According to HSE06 on r²SCAN geometries, W substituting for Si at the C-core basal-plane 30° Shockley partial in silicon carbide (space group P6<sub>3</sub>mc, No. 186) (4H polytype, Burgers vector 1/3⟨1-100⟩, line along ⟨11-20⟩, glide plane (0001), core structure: glide set, with its core atoms paired along the line, one defect per 12.3 Å of line) (remark: not checked against measurements) has an ε(+1/0) − E<sub>VBM</sub> in the bulk of 1.69 eV and an ε(0/-1) − E<sub>VBM</sub> in the bulk of 3.13 eV.